First-principles data

Formula  Space group  Functional  Bare conduction-electron plasma energy Ep [eV]  Lowest of the three principal unscreened plasma energies [eV]  Lowest plasmon energy ħω_pl [eV]  Solar absorptance at zero transmittance [%]  VLT (10 nm film) [%]  Hyperbolic bandwidth [eV]
La2NiRh  Amm2  r2SCAN  4.34  3.60  10.35  42  19  0.00